DFT results

crystal & functional & remark & E_m of the substitutional La–Rh vacancy pair along [001] [eV] & E_m of the substitutional La–Rh vacancy pair along [1-20] [eV] \\
\hline
La grain-boundary diffusion in fcc Rh along the Σ5 (210)[001] symmetric tilt boundary & RPBE & the same calculation in r2SCAN missed its lab check & 3.06 & 3.71 \\